DFT results

r²SCAN+rVV10 gives the (0001) surface of Pb2Zr6N5 (R-3m) a surface energy per unit area of 0.27 J m-2.
r2SCAN meta-GGA predicts that the (221) facet of Ga₄Ag₄HfSc₇ (P4̄3m) has a surface energy per unit area of 1.48 J m-2.
r2SCAN meta-GGA gives the (110) facet of GaLa₃O (Pm3̄m) a surface energy per unit area of 0.98 J m-2.
r2SCAN meta-GGA gives the (111) facet of Ga₂Ru₂Th (Fddd) a surface energy per unit area of 1.34 J m-2.